Calculated properties

When a cadmium-site vacancy in tetragonal ordered Mg0.5Cd0.5SnAs2 (I-4) is calculated with r2SCAN+rVV10 with HSE06 band edges (remark: further charges may be stable), the transition level above valence band (0/-2) is 0.29 eV and the transition level below conduction band (0/-2) is 0.55 eV.
When samarium on the scandium site in rhombohedral Sc3GaO6 (R-3) is calculated with r2SCAN with HSE06 band edges, the emission width at 300 K (electron capture at charge +1) is 0.67 eV.
We ran r2SCAN+rVV10 on hexagonal In2Bi (0001) (P63/mmc) (terminated by half a plane of In over InBi) and found that its outer atoms move out from slab middle (In) is -0.25 Å.
We ran r2SCAN+U on the (10-1) surface of Mn2O(BO3) (P21/c) (ending in Mn2O3B over O) and found that its empty surface states below conduction bottom is 0.77 eV and its tensile surface stress averaged over directions is 1.2 N/m.
When luzonite-type In0.25Ga0.75P (110) (terminated by InGaP2 over P, from the bulk band edges) is calculated with r2SCAN, the electron affinity is 3.8 eV.
When magnesium on the samarium site in monoclinic Sm2CoScO6 (P21/c) is calculated with r2SCAN with HSE06 band edges (remark: further charges may be stable; 4f levels left out), the transition level above valence band (0/-1) is 0.67 eV and the transition level below conduction band (0/-1) is 3.63 eV.
When Si on Ga's site in Pr4Ga2O9 (P21/c) (site 4e at 0.28 0.69 0.87, in the growth that favours it most) is calculated with r2SCAN with HSE06 band edges, the formation energy with Fermi level at valence band top (charge +1) is -3.54 eV.
When tetragonal Ti2Ni2GaSb (001) (I-42d) (terminated by 2 Ni over Ti) is calculated with r2SCAN, the work function is 4.0 eV.
When rhombohedral ZnGaPS (11-20) (R3m) (terminated by ZnGaPS over ZnGaPS, from the bulk band edges) is calculated with HSE06, the ionization energy is 6.0 eV.
When Mg on Sc's site in scheelite-type ScVO4 (I41/a) (in the growth that favours it most) is calculated with r2SCAN with HSE06 band edges, the formation energy with Fermi level at valence band top (charge +1) is 1.22 eV and the formation energy with Fermi level at valence band top (charge -1) is 3.01 eV.
When a (001)-oriented surface of orthorhombic rubidium tetrafluoroberyllate (Rb2BeF4) (Pnma) (terminated by Rb over 2 F, from the bulk band edges) is calculated with r2SCAN, the electron affinity is -0.7 eV.
We ran r2SCAN on Ca and In on each other's sites in Ca3In2Si3O12 (Ia-3d) (charge: 0) and found that its energy to exchange two nearby atoms is 1.64 eV.
When strontium on the silver site in trigonal Ag2ScInO4 (P-3m1) is calculated with r2SCAN with HSE06 band edges, the transition level above valence band (+1/0) is 2.13 eV and the transition level below conduction band (+1/0) is 0.05 eV.
When inverse Heusler Fe2CoGa (111) (terminated by Fe over Ga) is calculated with r2SCAN, the work function is 3.9 eV.
When tetragonal Ba2RhN2 (101) (I4/mmm) (terminated by Ba over N) is calculated with r2SCAN, the surface energy is 0.8 J/m².
We ran r2SCAN+rVV10 with HSE06 band edges on aluminum on the zinc site in triclinic ZnIn2Se2S2 (P1) and found that its transition level above valence band (+1/0) is 2.15 eV and its transition level below conduction band (+1/0) is 0.03 eV.
When scandium on the hafnium site paired with aluminum on the zirconium site in monoclinic ordered Hf0.5Zr0.5O2 (Pc) (alloy in an ordered configuration) is calculated with HSE06 (remark: Al_Zr–Sc_Hf can rearrange into a lower defect; shallow levels aren't counted), the lowest stable charge is -2 e.
When a randomly mixed alloy of Mg0.75Zn0.25Te (P63mc) is calculated with r2SCAN+rVV10, the mixing energy is 11.5 meV/atom, the interaction parameter is 0.123 eV per shared site, the density is 4.20 g/cm³ and the volume above Vegard's law is 0.0 %.
We ran r2SCAN+rVV10 with HSE06 band edges on In on P's site in Ba3In2P4 (C2/c) (site 8f at 0.12 0.33 0.03) (remark: further charges may be stable) and found that its transition level above valence band (+4/+2) is 0.07 eV, its transition level below conduction band (+4/+2) is 1.75 eV, its transition level above valence band (+2/+1) is 0.13 eV, its transition level below conduction band (+2/+1) is 1.69 eV, its transition level above valence band (+1/0) is 0.46 eV and its transition level below conduction band (+1/0) is 1.36 eV.
When orthorhombic Bi2SeS2 (101) (Immm) (terminated by half a plane of Se over S, from the bulk band edges) is calculated with HSE06, the ionization energy is 5.7 eV.
We ran r2SCAN on a (021)-oriented surface of orthorhombic zirconium digermanide (ZrGe2) (Cmcm) (terminated by Ge over Ge and Zr) and found that its work function is 4.7 eV.
When tetragonal ordered SrAu2Ge1.5Si0.5 (001) (P-4m2) (terminated by half a plane of Au over Ge) is calculated with r2SCAN, the work function is 4.6 eV.
When Cd on Ag's site in Ag6Mo10O33 (P-1) (site 2i at 0.49 0.45 0.76) is calculated with HSE06 (remark: further charges may be stable), the transition level above valence band (+1/0) is 2.49 eV and the transition level below conduction band (+1/0) is 0.62 eV.
We ran r2SCAN on the (10-11) surface of Ni7B3 (P63mc) (ending in B over 3 Ni and 2 Ni and, on the other side, ending in Ni over Ni4B2) and found that its mean surface energy is 2.50 J/m² and its mean tensile surface stress averaged over directions is 2.0 N/m.